{"compound": "KNiRuF6", "space_group": "P1", "method": "r2SCAN", "degree of spin polarisation of a current flowing in the best direction [%]": 0.0, "maximal altermagnetic spin-splitting energy [eV]": 0.00, "mean altermagnetic spin-splitting energy ⟨ΔE⟩ [eV]": 0.000, "altermagnetic (AM) stabilisation energy ΔE = min(E_non-AM) − min(E_AM) [meV per magnetic atom]": -4.3}
{"compound": "4H-barium manganite", "space_group": "P6_3/mmc", "method": "r2SCAN+U", "degree of spin polarisation of a current flowing in the best direction [%]": 0.0, "maximal altermagnetic spin-splitting energy [eV]": 0.00, "mean altermagnetic spin-splitting energy ⟨ΔE⟩ [eV]": 0.000, "altermagnetic (AM) stabilisation energy ΔE = min(E_non-AM) − min(E_AM) [meV per magnetic atom]": -48.5}
{"compound": "Fe3YSr2O8", "space_group": "P4/mmm", "method": "r2SCAN+U", "degree of spin polarisation of a current flowing in the best direction [%]": 0.0, "maximal altermagnetic spin-splitting energy [eV]": 0.00, "mean altermagnetic spin-splitting energy ⟨ΔE⟩ [eV]": 0.000}
{"compound": "ferrous oxide (FeO)", "space_group": "C2/c", "method": "r2SCAN+U", "degree of spin polarisation of a current flowing in the best direction [%]": 0.0, "maximal altermagnetic spin-splitting energy [eV]": 0.00, "mean altermagnetic spin-splitting energy ⟨ΔE⟩ [eV]": 0.000, "altermagnetic (AM) stabilisation energy ΔE = min(E_non-AM) − min(E_AM) [meV per magnetic atom]": -6.7}
{"compound": "molybdenum(V) oxide (Mo2O5)", "space_group": "C2/c", "method": "r2SCAN+U", "degree of spin polarisation of a current flowing in the best direction [%]": 0.0, "maximal altermagnetic spin-splitting energy [eV]": 0.00, "mean altermagnetic spin-splitting energy ⟨ΔE⟩ [eV]": 0.000, "altermagnetic (AM) stabilisation energy ΔE = min(E_non-AM) − min(E_AM) [meV per magnetic atom]": -99.2}
{"compound": "Fe4MnF15", "space_group": "C2", "method": "r2SCAN+U", "degree of spin polarisation of a current flowing in the best direction [%]": 0.0, "maximal altermagnetic spin-splitting energy [eV]": 0.00, "mean altermagnetic spin-splitting energy ⟨ΔE⟩ [eV]": 0.000, "altermagnetic (AM) stabilisation energy ΔE = min(E_non-AM) − min(E_AM) [meV per magnetic atom]": -8.2}
{"compound": "CoZn4O5", "space_group": "P3m1", "method": "r2SCAN+U", "degree of spin polarisation of a current flowing in the best direction [%]": 0.0, "maximal altermagnetic spin-splitting energy [eV]": 0.00, "mean altermagnetic spin-splitting energy ⟨ΔE⟩ [eV]": 0.000}
{"compound": "ferric oxychloride (FeOCl)", "space_group": "Pmmn", "method": "r2SCAN+U", "degree of spin polarisation of a current flowing in the best direction [%]": 0.0, "maximal altermagnetic spin-splitting energy [eV]": 0.00, "mean altermagnetic spin-splitting energy ⟨ΔE⟩ [eV]": 0.000}